DFT results

wurtzite GaN with 8.33% Be and 8.33% Sn on the cation sublattice, zero stress, one Ga40Be4Sn4N48 special quasirandom structure (SQS) by r²SCAN+rVV10 -> mean bond length of Ga 1.945 Å
gallium monoarsenide [F-43m, No. 216], As_Ga at the Ga core of the perfect 60° dislocation, Burgers vector 1/2⟨110⟩, line along ⟨110⟩, glide plane (111), core structure: glide set, with a 5/7 ring and a single period, one defect per 16.0 Å of line by r2SCAN -> distance from As to its nearest atom (in the bulk, charge +1) 2.55 Å, Löwdin charge of As (in the bulk, charge +1) 0.22 e, Hirshfeld moment of As (in the bulk, charge +1) 0.07 μB
adsorbed H atom on the Si-terminated TaSi2(10-12) surface precovered with 3.9 N(CH3)2/nm², surface cell area 1.53 nm² by optB88-vdW//rev-vdW-DF2 (remark: the same calculation in rev-vdW-DF2 missed its lab check on clean surfaces; the surface itself rearranges) -> formation energy (against H2(g)) -0.42 eV, change in adsorption energy from the clean surface (positive if weaker) -0.09 eV
carborundum [F-43m, No. 216], tantalum on the silicon sublattice at the C-core 90° Shockley partial dislocation, Burgers vector 1/6⟨112⟩, line along ⟨110⟩, glide plane (111), core structure: glide set, with the double-period reconstruction, one defect per 12.3 Å of line by r2SCAN -> distance from Ta to its nearest atom (at the core, charge +1) 2.01 Å, Löwdin charge of Ta (at the core, charge +1) 1.31 e, distance of its best site from the core's centre (charge +1) 3.6 Å, excess Voronoi volume of its best site in the clean core (charge +1) 6.6 %